DFT results

We ran DFT (r2SCAN) on Ag2BeGeSe4 in I-4 and found that its shear modulus is 18 GPa and its Young's modulus is 50 GPa.
We ran DFT (r2SCAN) on Hf3Cr2Ga6 in Pmmn and found that its density is 9.58 g/cm³, its energy above competing phases is 2 meV/atom, its cohesive energy is 4.33 eV/atom and its states at Fermi level is 0.49 per eV per atom.
We ran r²SCAN+rVV10 on SrCaMgAs2 in Cmc21 and found that its volume is 26.3 Å³ per atom.
When MgBe2Te3 in Cc is calculated with diffusion Monte Carlo on cohesion (with LDA's fixed nodes), the cohesive energy by diffusion Monte Carlo is 3.261 eV per atom.
We ran r²SCAN+U on SrCaCu(PO4)2 in Cm and found that its volume is 13.6 Å³ per atom.
When Li4P2O7 in P-1 is calculated with G0W0 with the Bethe-Salpeter equation (from r²SCAN), the calculated optical gap by G0W0 and the Bethe-Salpeter equation is 8.25 eV, the energy of the lowest direct exciton by G0W0 and the Bethe-Salpeter equation is 8.27 eV and the calculated binding energy of the exciton that the optical gap counts is 1.36 eV.
When Fe2Ni3 in C2/m is calculated with DFT (r2SCAN), the shear modulus is 74 GPa and the Young's modulus is 197 GPa.
When BeCdGe2P4 in I-4 is calculated with DFT (r2SCAN), the density is 4.08 g/cm³, the energy above competing phases is 44 meV/atom and the cohesive energy is 3.48 eV/atom.
We ran DFT (r2SCAN) on an α-Ga2O3(0001) slab and found that its ionization potential is 7.01 eV.
When BiGeTe3 in R-3 is calculated with optB86b-vdW, the net moment is 0.00 μB per atom.
When Ti2In in P-3m1 is calculated with PBEsol+DMFT at 600 K with a fixed double counting, the magnetic ions' share of the states at the poorer edge of the gap by DMFT, taken as 0 if there is no gap or a wide band sets it is 0.00 %.
We ran G₀W₀@HSE06 on Rb2LiNbSe4 in Fddd and found that its least direct gap by G0W0 from HSE06 is 3.44 eV and its excess of the least direct gap over the band gap by G0W0 from HSE06 is 0.06 eV.
When ordered Sr0.2Ca0.8O in C2/m is calculated with r²SCANh, the calculated least direct gap is 5.24 eV, the density is 3.78 g/cm³ and the energy above competing phases is 20 meV/atom.
When LaCu3Cr4O12 in Im-3 is calculated with r²SCAN+U, the net moment is 0.00 μB per atom.
We ran PBEsol+DMFT at 600 K with a fixed double counting on Nb6PtIn in Pm-3 and found that its magnetic ions' share of the states at the poorer edge of the gap by DMFT, taken as 0 if there is no gap or a wide band sets it is 0.00 %.
When Nd2Os2Ga in Immm is calculated with DFT (r2SCAN), the volume is 22.0 Å³ per atom.
When B2 MnNi in Pm-3m is calculated with DFT (r2SCAN), the energy of formation is -0.29 eV per atom.
When Tl2HgGeTe4 in I-42m is calculated with r²SCAN+rVV10, the net moment is 0.00 μB per atom.
We ran PBEsol+DMFT at 600 K, paramagnetic on YMoO3 in Pnma and found that its largest instantaneous local moment along one axis by DMFT is 2.86 μB, its paramagnet's largest lasting local moment along one axis by DMFT is 2.67 μB and its gap of the paramagnet by DMFT is 1.5 eV.
We ran r²SCAN+rVV10 on CdZnSeS in R3m and found that its net moment is 0.00 μB per atom.
When In2VTe4 in P-3m1 is calculated with r²SCAN+rVV10, the volume is 33.0 Å³ per atom.
We ran HSEsol on SrAg3F6 in Cmmm and found that its calculated band gap is 1.96 eV.
We ran PBEsol+DMFT at 600 K with a fixed double counting on MnAl3 in I4/mmm and found that its magnetic ions' share of the states at the poorer edge of the gap by DMFT, taken as 0 if there is no gap or a wide band sets it is 0.00 %.
We ran a photovoltaic cell's simulation (drift-diffusion, with HSE06's gap and AMSET on r²SCAN's bands) on Ca3GaAs3 in Pnma and found that its cell efficiency under the lamp is 1.23 %, its fill factor under the lamp is 39 %, its short-circuit current per watt under the lamp is 307 mA/W and its open-circuit voltage under the lamp is 0.10 V.